First-principles data

reaction Ru(hfac)2(CO)2* → Ru(hfac)2(CO)* + CO* on Ru(0001) precovered with 5.0 H per nm², 1.59 nm² cell, hfac: hexafluoroacetylacetonate / harmonic transition-state theory on RPBE//rev-vdW-DF2 (remark: the search may have missed a lower arrangement of the layer; any barrier to entering the layer is left out; may be too fast, as any rise to the separated fragments isn't counted) / log10 of the reactive sticking probability at 300 °C, assuming no blocking by the layer -20.2